Computed values

Calculations on LuGaTe$_3$ (Cmc2$_1$, #36) (constrained to the ScGaTe$_3$ lattice) with r2SCAN+D3(BJ) yield a lowest optical phonon frequency at Γ (imaginary shown as negative) of 29.40 cm-1.
With r2SCAN, we obtain for ZnGaAlSeTe$_3$ (P1, #1) a lowest optical phonon frequency at Γ (imaginary shown as negative) of 65.16 cm-1.
With optPBE-vdW, we obtain for Hf$_2$W$_3$Mn (R$\bar{3}$m, #166) a lowest optical phonon frequency at Γ (imaginary shown as negative) of 107.7 cm-1.
With PET-OMat-S+D3(BJ) (machine-learned potential), we obtain for gallium monochloride (Cmcm, #63) (remark: doubtful: it relaxed to a cell whose proportions differ from the given one's by over 8%) a lowest optical phonon frequency at Γ (imaginary shown as negative) of 61.90 cm-1.